Compound	Space group	Case	Theory	Remark	Result
AlHf<sub>2</sub>NbO<sub>8</sub>	No. 119	ε<sub>biax</sub> = -2.4% in the (001) plane, all other strains zero	r²SCAN	-	E<sub>onset</sub> (α = 10 μm⁻¹) 4.490 eV; 589 nm reflectivity 13.44 %; n at 589 nm 2.158; extinction coefficient at 589 nm 0.000; n at 193 nm 2.615; extinction coefficient at 193 nm 0.698
RbHg<sub>2</sub>InTe<sub>4</sub>	No. 23	-	vdW-DF-cx	doubtful: it includes the strain energy of another functional's geometry	heat of formation -0.38 eV per atom
Pd<sub>2</sub>HfGe<sub>2</sub>	No. 139	lattice fixed to that of Co<sub>2</sub>HfGe<sub>2</sub>	GGA-PBEsol	-	DOS within ~0.2 eV of E<sub>F</sub> 0.474 states/eV per atom
Nb<sub>6</sub>Ni<sub>3</sub>Pt	No. 38	external pressure of 8 GPa	r²SCAN	-	volume 14.8 Å³/atom